Computed values

Compound, Symmetry, Case, Method, Remark, Result
OH-terminated amorphous SiO₂ (4.1 OH nm⁻²), -, "band of the C-H stretch of CH2 bonded to C and N (the 2nd highest in wavenumber of 3 such; one mode per cell) at the reacting site after the step O-H* + SiMe3(NC4H8) → O-SiMe2(NC4H8)* + CH4, 1.5 nm² surface cell", rev-vdW-DF2, "such values missed their lab check in r2SCAN+rVV10; one small patch, and a learned potential made the glass; the product may have lower forms", harmonic wavenumber 2937 cm-1
cubic diamond (C), -, "S–Ge defect pair (S_C–Ge_C), charge -1, spin 1/2, about Cs symmetry, nucleus: Ge with 3 C at 1.77 to 1.78 Å and 1 S at 1.98 Å, part of the defect, 2.71 Å from the atom with the most spin", PBEsol on HSE06 geometries, the isotropic part lacks core polarization, isotropic ⁷³Ge hyperfine coupling a -17.4 MHz; axial ⁷³Ge hyperfine coupling b (A∥ = a + 2b) -0.19 MHz
clean Si(111)-2×2 with adatoms, -, "band of the bend of SiH bonded to two Cl and Si (the lower in wavenumber of 2 such; one mode per cell) at the reacting site after the step SiH2Cl2(g) → SiHCl2* + H* (at an adatom and the nearest rest atom (bare Si and bare Si)), 1.5 nm² cell", PBEsol, not checked against measurements; the product may have lower forms, "infrared intensity (per cell, field normal to the surface) 100 km/mol"
"SiH₃Cl* → SiH₂Cl* + H* on I-precovered, Si-terminated NbSi₂(101̄2) (5.2 I/nm²)", -, supercell area of 1.53 nm², harmonic transition-state theory on RPBE//rev-vdW-DF2, "the saddle has no imaginary mode on a rigid slab; the layer rearranges into a higher form than its reference, and a lower one may exist; getting through the layer probably has a higher barrier", "log10 of the backward rate constant in s⁻¹ (300 °C, per site at unit coverages) 6.7; log10 of the reaction probability per collision from the gas (300 °C, if the layer doesn't block it) -8.6"
wurtzite GaN, P63mc, "B on Ga's site next to S on N's site, charge +1, Cs symmetry, local vibrational mode: the 3rd highest of 8", RPBE at r2SCAN's lattice, may lie within the host's longitudinal optical band, harmonic wavenumber 740 cm-1
Al diffusion along the coincidence interface of Ru(0001) with Si-terminated 3C-SiC(111), -, "commensurate 4:3 interface supercell, rotated 30°, SiC strained 1.4%/1.4%", RPBE, "the same calculation in r2SCAN missed its lab check; an idealized interface; metastable, as the host can rebuild around the defect", "activation energy in the easiest direction minus the bulk's -0.89 eV; activation energy in the easiest direction minus the bulk's, plus the segregation energy -1.46 eV"
SiO₂/Si(001) (model 3), -, "Si dangling bond (backed by three Si, a centre of the Pb family) with added O near the interface, 0.9 Å from interface 1 on the Si side", TASK, one site in one model; one charge is only metastable; a lower structure may be missing; the passivant also bonds to other atoms; includes a wider rearrangement of the stack; its rebonding leaves an atom further out short of a bond; the same calculation in HSE06 missed its lab check, transition level above valence band of Si (+1/0) -0.08 eV
reaction Rh(hfac)(CO)2* → Rh(CO)2* + hfac* on Rh(111) precovered with 0.6 hfac per nm², -, "1.57 nm² cell, hfac: hexafluoroacetylacetonate", optB88-vdW//rev-vdW-DF2, the same calculation in rev-vdW-DF2 missed its lab check on clean surfaces' barriers; the saddle is mainly another motion than the bond's breaking, "activation barrier from the adsorbed reactant 0.87 eV; energy of the transition state relative to the gas-phase reactant -2.47 eV; energy of the transition state less that on the clean surface, both relative to the gas 0.05 eV"
"vapor-phase protonolysis of V(N(CH₃)₂)4 with CH₃OH, yielding V(N(CH₃)₂)3(CH₃O) + HN(CH₃)₂", -, -, PBE0-D3(BJ)//ωB97X-D3(BJ), the same calculation in ωB97M-V missed its lab check on activation energies, "activation enthalpy at 298 K (from separated reactants, doublet path) 11.4 kJ/mol"
non-crystalline In-Zn oxide of metal composition In:Zn = 2:1, -, "O atom (bonded to 2 In and 2 Zn; 3.21 Å from the defect) at interstitial H (charge +1; as a hydroxyl; nearest metals In at 2.6 Å, In at 2.7 Å, In at 2.7 Å, Zn at 2.8 Å and In at 2.9 Å)", r²SCAN, "not checked against measurements; a learned potential made the glass; includes a lasting rearrangement of the glass; without the cell's charged background, about 0.2 eV higher per unit of positive charge; with the core hole its sign may differ", initial-state O 1s binding-energy shift (relative to its element's mean in the defect-free film) -0.17 eV; initial-state O 1s binding-energy shift (relative to the same atom without the defect) 0.06 eV
pristine InP(110), -, "band of the antisymmetric C-H stretch of CH3 bonded to N (the lower in wavenumber of 2 such; one mode per cell) at the reacting site after the step SiMe3(NMe2) → SiMe3* + NMe2*, 1.5 nm² surface cell", PBEsol, "not checked against measurements; the product may have lower forms; rough, from few k-points", "infrared intensity (per cell, summed over both in-plane directions) 56 km/mol"
reaction CdBr₂(cr) = CdBr₂(g), -, "layered structure, space group R-3m, 1 formula unit per primitive cell", r2SCAN-D4//rev-vdW-DF2, "the same calculation in rev-vdW-DF2 missed its lab check on differences between like compounds; the volume may be wrong, to judge by measurements", static sublimation energy (no vibrations) 168.6 kJ/mol; sublimation enthalpy at 298 K 165.1 kJ/mol; D4 dispersion part of the static sublimation energy 27.7 kJ/mol
"a-InGaZnO₄ (low density, 4.75 g/cc)", -, "O atom (neighbours Zn at 2.01 Å (which has 4 O), In at 2.07 Å (6 O), In at 2.16 Å (4 O); 3.63 Å from the defect) at an O vacancy holding one H (charge 0; as H on metal; the missing O was bonded to 3 In; nearest metals In at 2.3 Å, In at 2.3 Å, In at 3.0 Å, Zn at 3.2 Å and Ga at 3.2 Å)", r²SCAN, not checked against measurements; a learned potential made the glass; this form is never the stable one in HSE06, isotropic ¹⁷O hyperfine coupling -70.0 MHz; principal ¹⁷O hyperfine value (smallest in size) -53.0 MHz; principal ¹⁷O hyperfine value (middle in size) -53.0 MHz; principal ¹⁷O hyperfine value (largest in size) -103 MHz
HfO2, Pca21, "Ti on Hf's site next to Y on Hf's site, charge 0, spin 1/2, about C1 symmetry, nucleus: Ti with 7 O at 1.88 to 2.29 Å, part of the defect, 2.15 Å from the atom with the most spin", PBEsol on HSE06 geometries, "not checked against measurements; a lower, rearranged state exists; the electron may be partly the host's own; the sign means little, as η is near 1", quadrupole coupling eQVzz/h of ⁴⁷Ti 32.1 MHz
Ge(100)-(2×1):H (one H on each dimer atom) with 4.7 H per nm² replaced by Br, -, 1.28 nm² supercell, HSE06//r2SCAN+rVV10, r2SCAN+rVV10 missed its lab check on level shifts, shift of the vacuum level from the unmodified surface (against the potential deep in the slab) 1.17 eV
RuAl, No. 221, "vacancy-mediated Ga diffusion, substituting for Al, as a complex with a vacant Al site", optB86b-vdW on r2SCAN geometries, not checked against measurements; a structure wasn't relaxed in its final electronic state; an upper bound; activation energies built on it missed their lab check, migration barrier (in all three dimensions) 3.03 eV; top of the highest hop in which the guest moves (above the lowest guest-vacancy pair) 2.76 eV
non-crystalline In-Ga oxide of metal composition In:Ga = 1:2, -, "O atom (bonded to 2 In and 1 Ga; 2.89 Å from the defect) at interstitial H (charge -1; as H on metal; nearest metals Ga at 1.7 Å, In at 1.9 Å, Ga at 3.1 Å, Ga at 3.2 Å and In at 3.2 Å)", HSE06 on r2SCAN geometries, such values missed their lab check; a learned potential made the glass; usually not the lowest form at this charge; includes a lasting rearrangement of the glass, quadrupole coupling C_Q of ¹⁷O 3.99 MHz
pristine AlN (101̄0) facet, -, "Xe atom (bonded to Al of the surface) of reacted XeF2 (split into Xe (on Al) and 2 × F (on Al)), areal coverage of 1.08 per square nanometer", PBEsol ΔSCF on r2SCAN+rVV10 geometries, "its lab check passed, but had no case like this; other products may be lower", "core-level Xe 3d5/2 binding energy (from the vacuum level of the adsorbate-free surface, calibrated to one measured line) 675.49 eV"
non-crystalline Ga-Zn oxide of metal composition Ga:Zn = 1:5, -, "O atom (bonded to 4 Zn; 2.98 Å from the defect) at interstitial H (charge -1; as H on metal; nearest metals Zn at 1.6 Å, Zn at 1.7 Å, Zn at 3.1 Å, Zn at 3.5 Å and Ga at 3.5 Å)", HSE06 on r2SCAN geometries, such values missed their lab check; a learned potential made the glass; usually not the lowest form at this charge; includes a lasting rearrangement of the glass, quadrupole coupling C_Q of ¹⁷O -2.20 MHz
"parallel bilayer WSi₂N₄ sliding AbBcBbA BcCaCcB → AbBcBbA CaAbAaC (sites lettered from the bottom, anions in capitals)", -, "biaxially strained by +4%, stacking written from the bottom layer up, anion sites capitalized", rev-vdW-DF2, not checked against measurements; this method probably binds layers somewhat too strongly, interlayer binding energy 23.72 meV/Å²; sliding barrier 16.21 meV per unit cell; sliding barrier per area 2.045 meV/Å²
baddeleyite (ZrO₂), -, "Tc replacing Zr (Tc_Zr), total magnetization (μB): 3 for q = 0, 2 for q = -1", HISS, such values missed their lab check, emission width at 0 K (electron capture at charge 0) 0.58 eV
"initially bare W(110), then modified (added H: 10.6 per nm²)", -, "recoil ejection of W from the surface, kick along the outward normal to the W atom, which has 10 W-W and 3 W-H bonds to the surface and lies 1.06 Å below the highest atom, 0.85 nm² cell at 0 K, one trajectory after a recoil of 11.64 eV", r2SCAN molecular dynamics, -, kinetic energy of the W along the normal (at 16.19 fs) 10.11 eV; kinetic energy of the W along the normal (at 31.59 fs) 8.42 eV; kinetic energy of the W along the normal (at 48.81 fs) 6.69 eV; kinetic energy of the W along the normal (at 70.35 fs) 4.68 eV; kinetic energy of the W along the normal (at 94.55 fs) 3.13 eV; kinetic energy of the W along the normal (at 125.14 fs) 2.06 eV
a shorted capacitor of polar (Pca21) Hf0.5Zr0.5O2 (111) between Pt(111) electrodes, -, "6 cation planes thick, ordered alloy, fcc Pt strained to fit the film, abrupt single-domain model, polarization counted from cubic fluorite, with Si in place of all the outermost cations at its top interface, polarized away from the top interface, planes counted from the interface that the polarization points away from", r2SCAN+rVV10, not checked against measurements; an electrode reconstructed; the film became distorted at an interface, density of states at the Fermi level in cation plane 1 0.0052 per eV per cation; density of states at the Fermi level in cation plane 2 0.00050 per eV per cation; density of states at the Fermi level in cation plane 3 3.5e-05 per eV per cation; density of states at the Fermi level in cation plane 4 0.00010 per eV per cation; density of states at the Fermi level in cation plane 5 0.0023 per eV per cation; density of states at the Fermi level in cation plane 6 0.035 per eV per cation
a-In–Ga–Zn–O with cation ratio In:Ga:Zn = 2:1:3, -, "O atom (neighbours Zn at 1.88 Å (which has 4 O), Zn at 1.90 Å (4 O), In at 2.15 Å (5 O); 3.49 Å from the defect) at an O vacancy holding one H (charge -1; as H on metal; the missing O was bonded to 3 In and 1 Zn; nearest metals In at 2.0 Å, Zn at 2.4 Å, In at 2.4 Å, In at 2.5 Å and Zn at 2.9 Å)", r2SCAN ΔSCF, "not checked against measurements; a learned potential made the glass; metals trap two of the electrons, and in HSE06 such forms are almost never as stable as charge +1; includes a lasting rearrangement of the glass; without the cell's charged background, about 0.2 eV higher per unit of positive charge", core-level O 1s binding-energy shift (relative to its element's mean in the defect-free film) -0.41 eV
single O vacancy near where Al₂O₃ meets the In-terminated (001) face of InAs, -, "4.5 Å into the amorphous Al2O3 from interface 2, the lower cation-terminated (001) face of InAs against Al2O3, at a site bonded to 3 Al", r²SCAN, one site in one model; shallow levels aren't counted; includes a wider rearrangement of the stack; a nearby site is lower; a lower state of another sort isn't counted; a lower structure may be missing, stable charge across the gap of InAs 2 e
added Ti atom in a-HfO₂, -, "in charge state +3, EF = (E_VBM + E_CBM)/2, averaged over the most favourable site per cell", r²SCAN, not checked against measurements; a learned potential made the glass; the glass settled further in some cells, solution energy (against bulk Ti) -2.72 eV; solution energy (against a free Ti atom) -7.37 eV
Hf, No. 194, "shear plane (101̄0), shear direction [1̄21̄0], remaining stresses zero", r²SCAN, -, "shortest Hf-Hf distance (among the unstrained crystal's neighbours, at the highest stress) 3.09 Å; longest Hf-Hf distance (among the unstrained crystal's neighbours, at the highest stress) 3.40 Å"
Mo(PhEt)2 adsorbed on Mo(321) precovered with 0.6 PhEt per nm², -, "1.67 nm² cell, PhEt: ethylbenzene", rev-vdW-DF2, "an adsorbate's ring lies on the surface, and has nearly left its metal", net Bader charge on the adsorbate -1.73 e; work function change on adsorption -0.56 eV; highest harmonic wavenumber of the adsorbate 3096 cm-1
3C-SiC, -, "Cu replacing Si (Cu_Si), 3C polytype, charge +1, spin 1, about C3v symmetry, nucleus: Cu with 4 C at 2.00 to 2.03 Å, part of the defect and with the most spin", r2SCAN on HSE06 geometries, "transition-metal guests' couplings missed their lab check; the orbital term is left out, and may be large", axial ⁶³Cu hyperfine coupling b (A∥ = a + 2b) -50.0 MHz
bilayer of a-HfO₂ on top of a-In₂O₃, -, O atom (bonded to 4 In at 2.08 to 2.31 Å; 2.1 Å from the defect's centre; 3.2 Å into the amorphous In2O3 from the interface) at an O vacancy (charge +2; 1.3 Å into the amorphous In2O3 from the interface) in a stack, PBEsol ΔSCF on HSE06 geometries, atoms' shifts narrowly missed their lab check; one small model of the interface; includes a wider rearrangement of the stack, core-level O 1s binding-energy shift (relative to the same atom without the defect) 0.97 eV; initial-state part of the O 1s shift (relative to the same atom without the defect) 1.13 eV; final-state (screening) part of the O 1s shift (relative to the same atom without the defect) -0.16 eV
the reaction CH3OH* → CH3* + OH* on Ru(0001) precovered with 2.5 acac per nm², -, "1.59 nm² cell, acac: acetylacetonate", RPBE//rev-vdW-DF2, "the barrier may be too high, as the path starts above the reactants' lowest state; the barrier may be too low, as DFT didn't follow the whole path; the reactant is unbound in this method, so this means little", activation barrier from the adsorbed reactant 1.08 eV
non-crystalline In-Ga oxide of metal composition In:Ga = 2:1, -, "O atom (bonded to 3 In and 1 Ga; 2.82 Å from the defect) at an O vacancy holding one H (charge -1; as H on metal; the missing O was bonded to 2 In and 1 Ga; nearest metals In at 1.9 Å, In at 2.0 Å, Ga at 2.8 Å, In at 3.4 Å and In at 3.4 Å)", HSE06 on r2SCAN geometries, "such values missed their lab check; a learned potential made the glass; it may ionize in a larger cell; metals trap two of the electrons, and in HSE06 such forms are almost never as stable as charge +1; includes a lasting rearrangement of the glass", quadrupole coupling C_Q of ¹⁷O 2.94 MHz